First-principles data

Compound  Space group  Theory  Result
orthorhombic TaNbMo₄  Cmmm, No. 65  DFT (r2SCAN)  partial DOS of Ta 5d states at E_F per eV and Ta atom 0.32; partial DOS of Nb 4d states at E_F per eV and Nb atom 0.35; partial DOS of Mo 4d states at E_F per eV and Mo atom 0.32
tetragonal LaRh₅SbP₂  P4/mmm, No. 123  DFT (r2SCAN)  partial DOS of La 5d states at E_F per eV and La atom 0.22; partial DOS of La 4f states at E_F per eV and La atom 0.050; partial DOS of Rh 4d states at E_F per eV and Rh atom 0.27; partial DOS of Sb 5s states at E_F per eV and Sb atom 0.089; partial DOS of Sb 5p states at E_F per eV and Sb atom 0.15; partial DOS of P 3p states at E_F per eV and P atom 0.26
hexagonal Sc₆IrGe₂  P-62m, No. 189  DFT (r2SCAN)  partial DOS of Sc 3d states at E_F per eV and Sc atom 0.80; partial DOS of Ir 5d states at E_F per eV and Ir atom 0.26; partial DOS of Ge 4s states at E_F per eV and Ge atom 0.011; partial DOS of Ge 4p states at E_F per eV and Ge atom 0.12
tetragonal AgSn₂  I4/mcm, No. 140  DFT (r2SCAN)  partial DOS of Ag 4d states at E_F per eV and Ag atom 0.060; partial DOS of Sn 5s states at E_F per eV and Sn atom 0.096; partial DOS of Sn 5p states at E_F per eV and Sn atom 0.41
rhombohedral Mg₆NbGa₁₂  R-3, No. 148  DFT (r2SCAN)  partial DOS of Nb 4d states at E_F per eV and Nb atom 1.79; partial DOS of Ga 4s states at E_F per eV and Ga atom 0.10; partial DOS of Ga 4p states at E_F per eV and Ga atom 0.34
orthorhombic TiSbS₃  Pnma, No. 62  r²SCAN+rVV10  partial DOS of Ti 3d states at E_F per eV and Ti atom 0.73; partial DOS of Sb 5s states at E_F per eV and Sb atom 0.004; partial DOS of Sb 5p states at E_F per eV and Sb atom 0.077; partial DOS of S 3p states at E_F per eV and S atom 0.038
tetragonal Sr₂AgZn₃Ge₄  P-4m2, No. 115  DFT (r2SCAN)  partial DOS of Sr 4d states at E_F per eV and Sr atom 0.25; partial DOS of Ag 4d states at E_F per eV and Ag atom 0.10; partial DOS of Zn 3d states at E_F per eV and Zn atom 0.016; partial DOS of Ge 4s states at E_F per eV and Ge atom 0.029; partial DOS of Ge 4p states at E_F per eV and Ge atom 0.46
cubic Ti₄Ni₂C  Fd-3m, No. 227  DFT (r2SCAN)  partial DOS of Ti 3d states at E_F per eV and Ti atom 1.09; partial DOS of Ni 3d states at E_F per eV and Ni atom 0.60; partial DOS of C 2p states at E_F per eV and C atom 0.046
orthorhombic HfVB₃  Cmcm, No. 63  DFT (r2SCAN)  partial DOS of Hf 5d states at E_F per eV and Hf atom 0.18; partial DOS of V 3d states at E_F per eV and V atom 0.61; partial DOS of B 2p states at E_F per eV and B atom 0.043
tetragonal LaPtGa₆  P4/mmm, No. 123  DFT (r2SCAN)  partial DOS of La 5d states at E_F per eV and La atom 0.36; partial DOS of La 4f states at E_F per eV and La atom 0.16; partial DOS of Pt 5d states at E_F per eV and Pt atom 0.10; partial DOS of Ga 4s states at E_F per eV and Ga atom 0.059; partial DOS of Ga 4p states at E_F per eV and Ga atom 0.22
CrHf3Te8  R-3m  r²SCAN+rVV10  partial DOS of Cr 3d states at E_F per eV and Cr atom 0.11; partial DOS of Hf 5d states at E_F per eV and Hf atom 0.13; partial DOS of Te 5s states at E_F per eV and Te atom 0.003; partial DOS of Te 5p states at E_F per eV and Te atom 0.28
orthorhombic FeRh₂Pt₅  Fmmm, No. 69  DFT (r2SCAN)  partial DOS of Fe 3d states at E_F per eV and Fe atom 0.57; partial DOS of Rh 4d states at E_F per eV and Rh atom 1.36; partial DOS of Pt 5d states at E_F per eV and Pt atom 0.82
rhombohedral RhTeS₂  R-3m, No. 166  DFT (r2SCAN)  partial DOS of Rh 4d states at E_F per eV and Rh atom 0.10; partial DOS of Te 5s states at E_F per eV and Te atom 0.014; partial DOS of Te 5p states at E_F per eV and Te atom 0.90; partial DOS of S 3p states at E_F per eV and S atom 0.052
LaPd2Cu  Pnma  DFT (r2SCAN)  partial DOS of La 5d states at E_F per eV and La atom 0.54; partial DOS of La 4f states at E_F per eV and La atom 0.046; partial DOS of Pd 4d states at E_F per eV and Pd atom 0.11; partial DOS of Cu 3d states at E_F per eV and Cu atom 0.088
hexagonal V₄GaSiC₂  P-6m2, No. 187  DFT (r2SCAN)  partial DOS of V 3d states at E_F per eV and V atom 0.73; partial DOS of Ga 4s states at E_F per eV and Ga atom 0.001; partial DOS of Ga 4p states at E_F per eV and Ga atom 0.061; partial DOS of Si 3p states at E_F per eV and Si atom 0.19; partial DOS of C 2p states at E_F per eV and C atom 0.037
monoclinic Ti₈Mo₂Os  C2/m, No. 12  DFT (r2SCAN)  partial DOS of Ti 3d states at E_F per eV and Ti atom 0.99; partial DOS of Mo 4d states at E_F per eV and Mo atom 0.52; partial DOS of Os 5d states at E_F per eV and Os atom 0.18
orthorhombic HfIrAl₂  Cmcm, No. 63  DFT (r2SCAN)  partial DOS of Hf 5d states at E_F per eV and Hf atom 0.69; partial DOS of Ir 5d states at E_F per eV and Ir atom 0.32; partial DOS of Al 3p states at E_F per eV and Al atom 0.21
tetragonal MgZr₄Ir₅  P4/mmm, No. 123  DFT (r2SCAN)  partial DOS of Zr 4d states at E_F per eV and Zr atom 0.51; partial DOS of Ir 5d states at E_F per eV and Ir atom 0.48
tetragonal Ca₂Au₃Ga₄Sb  P-4m2, No. 115  DFT (r2SCAN)  partial DOS of Ca 3d states at E_F per eV and Ca atom 0.29; partial DOS of Au 5d states at E_F per eV and Au atom 0.076; partial DOS of Ga 4s states at E_F per eV and Ga atom 0.050; partial DOS of Ga 4p states at E_F per eV and Ga atom 0.36; partial DOS of Sb 5s states at E_F per eV and Sb atom 0.053; partial DOS of Sb 5p states at E_F per eV and Sb atom 0.21
Mg4In4Ga  I4/mmm  DFT (r2SCAN)  partial DOS of In 5s states at E_F per eV and In atom 0.11; partial DOS of In 5p states at E_F per eV and In atom 0.30; partial DOS of Ga 4s states at E_F per eV and Ga atom 0.097; partial DOS of Ga 4p states at E_F per eV and Ga atom 0.31
ZrCoZnAl  F-43m  DFT (r2SCAN)  partial DOS of Zr 4d states at E_F per eV and Zr atom 0.17; partial DOS of Co 3d states at E_F per eV and Co atom 0.40; partial DOS of Zn 3d states at E_F per eV and Zn atom 0.007; partial DOS of Al 3p states at E_F per eV and Al atom 0.078
orthorhombic RhPt₅Sn₂  Pbam, No. 55  DFT (r2SCAN)  partial DOS of Rh 4d states at E_F per eV and Rh atom 1.11; partial DOS of Pt 5d states at E_F per eV and Pt atom 0.61; partial DOS of Sn 5s states at E_F per eV and Sn atom 0.002; partial DOS of Sn 5p states at E_F per eV and Sn atom 0.025
Sc2FeGa3  P63/mmc  DFT (r2SCAN)  partial DOS of Sc 3d states at E_F per eV and Sc atom 0.90; partial DOS of Fe 3d states at E_F per eV and Fe atom 1.03; partial DOS of Ga 4s states at E_F per eV and Ga atom 0.035; partial DOS of Ga 4p states at E_F per eV and Ga atom 0.16
cubic PtInBi  F-43m, No. 216  DFT (r2SCAN)  partial DOS of Pt 5d states at E_F per eV and Pt atom 0.22; partial DOS of In 5s states at E_F per eV and In atom 0.15; partial DOS of In 5p states at E_F per eV and In atom 0.22; partial DOS of Bi 6s states at E_F per eV and Bi atom 0.055; partial DOS of Bi 6p states at E_F per eV and Bi atom 0.32
tetragonal BaCu₅AgP₂  P4/mmm, No. 123  DFT (r2SCAN)  partial DOS of Ba 5d states at E_F per eV and Ba atom 0.19; partial DOS of Cu 3d states at E_F per eV and Cu atom 0.076; partial DOS of Ag 4d states at E_F per eV and Ag atom 0.020; partial DOS of P 3p states at E_F per eV and P atom 0.25
orthorhombic La₃Os  Pnma, No. 62  DFT (r2SCAN)  partial DOS of La 5d states at E_F per eV and La atom 1.04; partial DOS of La 4f states at E_F per eV and La atom 0.096; partial DOS of Os 5d states at E_F per eV and Os atom 0.41
cubic Y₁₂Co₆Si  Im-3, No. 204  DFT (r2SCAN)  partial DOS of Y 4d states at E_F per eV and Y atom 0.49; partial DOS of Co 3d states at E_F per eV and Co atom 0.42; partial DOS of Si 3p states at E_F per eV and Si atom 0.10
ZrIrSi  Pnma  DFT (r2SCAN)  partial DOS of Zr 4d states at E_F per eV and Zr atom 0.87; partial DOS of Ir 5d states at E_F per eV and Ir atom 0.49; partial DOS of Si 3p states at E_F per eV and Si atom 0.20
tetragonal Pd₅Cu₂Te  I4/mmm, No. 139  DFT (r2SCAN)  partial DOS of Pd 4d states at E_F per eV and Pd atom 0.36; partial DOS of Cu 3d states at E_F per eV and Cu atom 0.10; partial DOS of Te 5s states at E_F per eV and Te atom 0.070; partial DOS of Te 5p states at E_F per eV and Te atom 0.25
tetragonal La₄GeTe₃  I4/mmm, No. 139  r²SCAN+rVV10  partial DOS of La 5d states at E_F per eV and La atom 0.62; partial DOS of La 4f states at E_F per eV and La atom 0.12; partial DOS of Ge 4s states at E_F per eV and Ge atom 0.003; partial DOS of Ge 4p states at E_F per eV and Ge atom 0.17; partial DOS of Te 5s states at E_F per eV and Te atom 0.003; partial DOS of Te 5p states at E_F per eV and Te atom 0.055
cubic TiFe₄Al  F-43m, No. 216  DFT (r2SCAN)  partial DOS of Ti 3d states at E_F per eV and Ti atom 0.27; partial DOS of Fe 3d states at E_F per eV and Fe atom 0.35; partial DOS of Al 3p states at E_F per eV and Al atom 0.27
tetragonal Zn₂Ga₂Sn  I4/mmm, No. 139  DFT (r2SCAN)  partial DOS of Zn 3d states at E_F per eV and Zn atom 0.013; partial DOS of Ga 4s states at E_F per eV and Ga atom 0.10; partial DOS of Ga 4p states at E_F per eV and Ga atom 0.32; partial DOS of Sn 5s states at E_F per eV and Sn atom 0.089; partial DOS of Sn 5p states at E_F per eV and Sn atom 0.52